Computed values

According to r²SCAN, Hf1 O4 Pb1 [Cmmm] has a formation energy of -2.4 eV per atom. According to r2SCAN+U, Co2 O6 Te1 [P3̄1m] has a formation energy of -1.1 eV per atom. At the r2SCAN+rVV10 level, F12 Hg1 Li2 Sn2 [P312] shows a formation energy of -2.7 eV per atom. At the HSE06 level, Ni1 S5 Zn4 [I4̄] shows a formation energy of -0.9 eV per atom. According to HSE06, As4 Be1 Ge1 Si1 Zn1 [I4̄] has a formation energy of -0.2 eV per atom. According to r²SCAN, Ti3Mn3AlSi2 [P-62m] has a formation energy of -0.5 eV per atom. At the HSE06 level, RaGe2O5 [Cmce] shows a formation energy of -2.0 eV per atom. At the r²SCAN level, Al4 Fe5 [I4/mmm] shows a formation energy of -0.2 eV per atom. According to r2SCAN+U, Sr2Fe2O5 [Ima2] has a formation energy of -2.4 eV per atom. Experimentally, it has a formation enthalpy of -509.6 kcal/mol (298 K). At the r²SCAN level, Al3 Ni5 Ru1 Te1 [P4/nmm] shows a formation energy of -0.5 eV per atom. At the r²SCAN level, TiMo2 [Cmmm] shows a formation energy of -0.1 eV per atom. According to r²SCAN, C10 Ca1 Th1 Y6 [Pm] has a formation energy of -0.4 eV per atom.